Simulation summary

Compound & System & Theory & Remark & C_Q (e²qQ/h) of ¹⁷O [MHz] & Asymmetry parameter η of the electric field gradient tensor \\
\hline
reduced-density amorphous InGaZnO$_4$ (ρ = 4.75 g cm⁻³) & O atom (bonded to 1 In, 1 Ga and 1 Zn; 2.72 Å from the defect) at an O vacancy holding one H (charge +1; as H on metal; the missing O was bonded to 2 In and 1 Ga; nearest metals Ga at 1.8 Å, In at 2.3 Å, In at 2.4 Å, Ga at 3.3 Å and Zn at 3.4 Å) & r2SCAN meta-GGA & such values missed their lab check; a learned potential made the glass & 5.11 & 0.26 \\